the RhPtAl2 (110) surface (Fm-3m) was studied in DFT (PBEsol), where its surface formation energy equals 1.37 J m⁻².
Within DFT (r2SCAN), the (001) surface of HfO2 (C2/m) is found to have a surface formation energy of 0.83 J m⁻².
The (100) surface of La2Si7C5N4F2 (Cmc21) was studied in DFT (r2SCAN), where its surface formation energy equals 0.98 J m⁻².
the Sc2SbO2 (102) surface (I4/mmm) was studied in DFT (r2SCAN), where its surface formation energy equals 0.80 J m⁻².
the Nb5TcNi2B6 (20-3) surface (Cm) (no spin) was studied in DFT (PBEsol), where its surface formation energy equals 3.54 J m⁻².
the elpasolite Cs2KCrF6 (210) surface was studied in DFT (r2SCAN), where its surface formation energy equals 0.47 J m⁻².
Within DFT (r2SCAN), the (01-18) surface of Y2Th2N3 (R-3m) is found to have a surface formation energy of 1.12 J m⁻².
the Cu3GeS4 (311) surface (P-43m) was studied in r2SCAN+rVV10, where its surface formation energy equals 0.53 J m⁻².
the ScCd2 (11-21) surface (P6222) was studied in DFT (r2SCAN), where its surface formation energy equals 0.78 J m⁻².
the In5AsP4 (530) surface (Cmc21) was studied in r2SCAN+rVV10, where its surface formation energy equals 0.74 J m⁻².
The (310) face of Nd2O2(SO4) (C2/c) was studied in r2SCAN+rVV10, where its surface formation energy equals 0.94 J m⁻².
the MgAl3Si5 (211) surface (P-43m) was studied in DFT (r2SCAN), where its surface formation energy equals 0.76 J m⁻².
the Mg4P6N12Te (11-20) surface (P63mc) was studied in DFT (r2SCAN) (remark: may be polar), where its surface formation energy equals 1.23 J m⁻².
Within DFT (r2SCAN), the Ag2InGaTe2Se2 (011) surface (Pc) (remark: may be polar) is found to have a surface formation energy of 0.32 J m⁻².
Within r2SCAN+rVV10, the PtHg2 (11-21) surface (P-3m1) (remark: perhaps lowered by a distortion) is found to have a surface formation energy of 0.44 J m⁻².
Within DFT (r2SCAN), the LiY2AlB8 (131) surface (Amm2) is found to have a surface formation energy of 2.01 J m⁻².
the C49 HfSi2 (010) surface (Cmcm) was studied in DFT (r2SCAN), where its surface formation energy equals 1.83 J m⁻².
The (110) face of (BF3)(PF3) (P1) was studied in r2SCAN+rVV10, where its surface formation energy equals 0.08 J m⁻².
the VMn2Co3Ge3 (120) surface (Amm2) was studied in DFT (r2SCAN), where its surface formation energy equals 1.63 J m⁻².
Within r2SCAN+rVV10, the CaGe4Se5 (010) surface (P1) is found to have a surface formation energy of 0.34 J m⁻².
the ThSn2N (001) surface (P4/nmm) (another cut) was studied in r2SCAN+rVV10 (remark: perhaps lowered by a distortion), where its surface formation energy equals 0.57 J m⁻².
Within DFT (r2SCAN), the Hf2Zr2CuAu (001) surface (P4/mmm) is found to have a surface formation energy of 1.45 J m⁻².
the Sr3WO6 (11-1) surface (P21/c) was studied in DFT (r2SCAN), where its surface formation energy equals 0.99 J m⁻².
the CaTiNiPtBi2 (011) surface (I212121) (no spin) was studied in DFT (r2SCAN) (remark: may be polar), where its surface formation energy equals 1.08 J m⁻².
the CuTe2 (0001) surface (P-3m1) was studied in r2SCAN+rVV10, where its surface formation energy equals 0.41 J m⁻².
Within r2SCAN+rVV10, the rhombohedral BiI3 (01-15) surface is found to have a surface formation energy of 0.19 J m⁻².
the InPb2Bi (0001) surface (P-6m2) was studied in r2SCAN+rVV10, where its surface formation energy equals 0.43 J m⁻².
Within r2SCAN+U, the (321) surface of Mn4B6O13 (I-43m) (remark: may be polar) is found to have a surface formation energy of 1.29 J m⁻².
Within DFT (r2SCAN), the Ni3BeSi4 (10-14) surface (R-3m) (no spin) is found to have a surface formation energy of 1.62 J m⁻².
the Mg2In2SeS4 (0001) surface (P-3m1) was studied in r2SCAN+rVV10, where its surface formation energy equals 0.13 J m⁻².
Within r2SCAN+rVV10, the Ba6CoSc2Ta3O18 (01-11) surface (P-3m1) (no spin) (remark: may be polar) is found to have a surface formation energy of 1.72 J m⁻².
Within DFT (r2SCAN), the BaSnGe (111) surface (Pnma) is found to have a surface formation energy of 0.43 J m⁻².